Simulation summary

1. amorphous 1:3:6 indium-gallium-zinc oxide, H atom (neighbours Zn at 1.59 Å (which has 3 O), Zn at 1.73 Å (4 O), Ga at 2.13 Å (3 O); nearest O at 2.43 and 2.59 Å) at an O vacancy holding one H (charge 0; as H on metal; the missing O was bonded to 1 Ga and 2 Zn; nearest metals Ga at 1.7 Å, Zn at 1.8 Å, Zn at 2.2 Å, Zn at 2.6 Å and Ga at 3.2 Å): HSE06 on r2SCAN geometries (remark: a learned potential made the glass; this form is never the stable one in HSE06) net s spin on the atom (in its PAW sphere) 0.052 electrons